Calculated properties

compound	space group	functional	elastic constant C13 [GPa]	elastic constant C33 [GPa]	elastic constant C44 [GPa]	Poisson's ratio (Hill average)	longitudinal speed of sound in a polycrystal [km/s]	transverse speed of sound in a polycrystal [km/s]
rhombohedral Al1 N2 Sc1	R-3m	DFT-PBEsol	91.73	525.6	156.7	0.210	10.34	6.261